Formula	Case	Method	Remark	Lowest resonant phonon-scattering frequency (sharp or broad, from the scattering phase shifts) [THz]
beta-carborundum	substitutional Cu on the Si site, charge state 0, 3 unpaired spins	PBEsol (partly with r2SCAN force constants) + T-matrix	not checked against measurements; leaves out scattering by the defect's spin or reorientation; from a small supercell, whose images affect the defect strongly	5.1